Within HSE06@PBE, zinc-blende Si0.5Ge0.5 (110) (film thickness: 4.0 Å, termination: H) is found to have a calculated minimum direct band gap of 2.846 eV.

The (110) surface of ZnO (P42/mnm) (17.6 Å film) was studied in DFT-r2SCAN, where its E_vac − E_CBM equals 4.72 eV. Experiment gives ZnO (P63mc) an electron affinity of 4.35 eV (approximate).

Within DFT (LDA), Ge_Si (next to 3 Co, 1 Ni and 6 Si) in Co2NiSi6 (P-3m1) (with 4.17% germanium) is found to have a N(E) within ~0.4 eV of EF of 0.230 states/eV per atom.

Within DFT-PBE, IrTe2 (C2/m) is found to have a N(E) within ~0.2 eV of EF of 0.218 states/eV per atom.

A 2D sheet of MoSeTe (P6_3mc) (1L) was studied in r2SCAN+rVV10 (remark: doubtful), where its E_vac − E_CBM equals 4.37 eV.

B1 RbF (001) (17.2 Å slab) was studied in DFT-r2SCAN, where its ionisation energy equals 6.05 eV.

C49-TiSi2 (001) (8.9 Å slab) was studied in revPBE, where its work function Φ equals 4.37 eV. Experiment gives TiSi2 (Fddd) a work function of 3.95 eV.

Within DFT-HSE06, TiVO4 (Cmmm) is found to have a net magnetic moment μ of 0.17 μB/atom.